Formula & Symmetry & observed & Functional & Result \\
\hline
LiNdO2 & Pmmn & - & r2SCAN meta-GGA & average volume per atom 12.5 A^3/atom \\
GaAlSiO4 & P63, no. 173 & - & r2SCAN meta-GGA & calculated band-gap energy 4.24 eV \\
TlAlF4 & I4/mcm, no. 140 & - & DFT (PBE) & ΔEf -2.97 eV per atom \\
CdTe & P4/nmm, no. 129 & CdTe (F-43m): formation enthalpy = -92 kJ/mol (298 K) & r²SCAN+rVV10 & ΔEf -0.41 eV per atom \\
LiNi3 & P63/mmc, no. 194 & - & r2SCAN meta-GGA & magnetization M 0.45 Bohr magnetons per atom \\
Na2W2O7 & Fd-3m, no. 227 & - & r2SCAN meta-GGA & theoretical density 6.40 g/cm³; atomization energy per atom 5.47 eV per atom \\
Rb3LaI6 & R3, no. 146 & - & DD-RSH-CAM with spin-orbit coupling & calculated band-gap energy 6.16 eV \\
CsAuGa & Cmce, no. 64 & - & HSE06 hybrid DFT & calculated band-gap energy 0.00 eV \\
Li2MnSe2 & R-3m, no. 166 & - & r²SCAN+rVV10 & average volume per atom 20.1 A^3/atom \\
half-Heusler LuNiSb & F-43m & - & r²SCAN+rVV10 & theoretical density 9.91 g/cm³; energy above the convex hull of competing phases -156 meV per atom; atomization energy per atom 5.07 eV per atom \\
RbCrF3 & I4/mcm & - & DFT (PBE) & average volume per atom 16.3 A^3/atom \\
K2NaMnF6 & I4/mmm, no. 139 & - & r2SCAN meta-GGA & average volume per atom 14.2 A^3/atom \\